DFT results

| Crystal | Symmetry | Case | Functional | Remark | Phonon-scattering resonance frequency f<sub>res</sub> [THz] |
|---|---|---|---|---|---|
| BN | F-43m | interstitial Cu, charge +1 | r2SCAN + T-matrix | not checked against measurements; the defect's scattering is probably a little low; a weak resonance can come from the cell's size | 2.3 |
| 4H-SiC | - | Cu at the C position, 4H polytype, quasi-cubic (k) C site, charge +3, Cu relaxed off the site | PBEsol (partly with r2SCAN force constants) + T-matrix | not checked against measurements; the defect's scattering is probably a little low; a weak resonance can come from the cell's size; from a small supercell, whose images affect the defect strongly | 2.9 |
| wurtzite BeO | P63mc | S on O's site, neutral | r2SCAN + T-matrix | not checked against measurements | 8.1 |
| zinc-blende Ge<sub>0.5</sub>Si<sub>0.5</sub> | - | Mn at the Si position, ordered model, neutral, 3 unpaired electrons | PBEsol (partly with r2SCAN force constants) + T-matrix | not checked against measurements; leaves out scattering by the defect's spin or reorientation; rough, as its electronic state depends on the k-points; the real, disordered material conducts heat much less well | 1.4 |
| cubic GaAs | - | Ni interstitial, neutral | HSE06 (partly with r2SCAN force constants) + T-matrix | not checked against measurements | 3.6 |
| C | Fd-3m | Br on C's site, charge +1 | HSE06 (partly with r2SCAN force constants) + T-matrix | not checked against measurements; from a small supercell, whose images affect the defect strongly; the force constants are rough | 7.5 |
| w-AlN | - | Ta at the Al position, charge +2 | HSE06 (partly with r2SCAN force constants) + T-matrix | not checked against measurements; the defect's scattering is probably a little low; a weak resonance can come from the cell's size | 3.3 |
| zinc-blende InP | F-43m | Ge on In's site, charge +1 | HSE06 (partly with r2SCAN force constants) + T-matrix | not checked against measurements; the defect's scattering is probably a little low; a weak resonance can come from the cell's size | 3.0 |
| corundum (Al<sub>2</sub>O<sub>3</sub>) | - | Sb at the Al position, charge -2, Sb relaxed off the site | PBEsol (partly with r2SCAN force constants) + T-matrix | not checked against measurements; the defect's scattering is probably a little low; a weak resonance can come from the cell's size; the change in the bonds probably reaches beyond the atoms calculated | 3.7 |
| beta-Si<sub>3</sub>N<sub>4</sub> | - | H at the N position, 2c (on the threefold axis) N site, charge +2 | PBEsol (partly with r2SCAN force constants) + T-matrix | not checked against measurements; the defect's scattering is probably a little low; a weak resonance can come from the cell's size; this method makes the pure crystal's conductivity far too high; rough, as a distortion around the defect is nearly unstable | 3.6 |
| beta-Ga2O3 | C2/m | W on Ga's site, octahedral Ga site, charge +3 | r2SCAN + T-matrix | not checked against measurements; the defect's scattering is probably a little low; a weak resonance can come from the cell's size; the change in the bonds probably reaches beyond the atoms calculated | 1.6 |
| tetragonal GeO<sub>2</sub> | - | Hf at the Ge position, neutral | r2SCAN + T-matrix | not checked against measurements | 2.0 |
| rock-salt MgO | - | As at the O position, charge +1, 2 unpaired electrons | r2SCAN + T-matrix | not checked against measurements; the defect's scattering is probably a little low; a weak resonance can come from the cell's size; leaves out scattering by the defect's spin or reorientation | 3.9 |
| zinc-blende AlP | F-43m | Si on Al's site, charge +1 | PBEsol (partly with r2SCAN force constants) + T-matrix | not checked against measurements; the defect's scattering is probably a little low; a weak resonance can come from the cell's size | 5.9 |
| rhombohedral zinc indium gallium oxide ZnInGaO<sub>4</sub> | No. 160 | La at the Ga position, ordered model, neutral | r2SCAN + T-matrix | not checked against measurements; the real, disordered material conducts heat much less well | 1.9 |
| 3C-GaP | - | O interstitial, neutral | HSE06 (partly with r2SCAN force constants) + T-matrix | not checked against measurements; rough, as an atom is too loosely held to be harmonic | 1.4 |
| cubic BAs | F-43m | interstitial O, neutral | PBEsol (partly with r2SCAN force constants) + T-matrix | not checked against measurements; from a small supercell, whose images affect the defect strongly; rough, as an atom is too loosely held to be harmonic | 1.3 |
| cubic aluminum antimonide AlSb | No. 216 | N at the Sb position, neutral | HSE06 (partly with r2SCAN force constants) + T-matrix | not checked against measurements | 3.2 |
| ZB InAs | - | Li at the In position, charge -2 | PBEsol (partly with r2SCAN force constants) + T-matrix | not checked against measurements; the defect's scattering is probably a little low; a weak resonance can come from the cell's size; the change in the bonds probably reaches beyond the atoms calculated; the host's gap nearly or wholly closes in this functional | 2.2 |
| wurtzite GaN | No. 186 | nitrogen vacancies, charge +1 | HSE06 (partly with r2SCAN force constants) + T-matrix | not checked against measurements; the defect's scattering is probably a little low; a weak resonance can come from the cell's size; a lower structure may have been missed; this charge state may not be the stable one | 2.6 |
| cubic BP | - | W at the B position, charge +1, 2 unpaired electrons | r2SCAN + T-matrix | not checked against measurements; leaves out scattering by the defect's spin or reorientation | 2.8 |
| zinc-blende AlAs | No. 216 | Zn at the Al position, charge -1 | HSE06 (partly with r2SCAN force constants) + T-matrix | not checked against measurements; the defect's scattering is probably a little low; a weak resonance can come from the cell's size | 2.3 |
| Si-I | - | silicon vacancies, charge +2 | r2SCAN + T-matrix | not checked against measurements; the change in the bonds probably reaches beyond the atoms calculated; a lower structure may have been missed; this charge state may not be the stable one; rough, as an atom is too loosely held to be harmonic; sensitive to a small gap between the defect's levels | 2.3 |
| diamond-cubic Ge | No. 227 | substitutional B, charge -1 | PBEsol (partly with r2SCAN force constants) + T-matrix | not checked against measurements; from a small supercell, whose images affect the defect strongly; the host's gap nearly or wholly closes in this functional | 3.5 |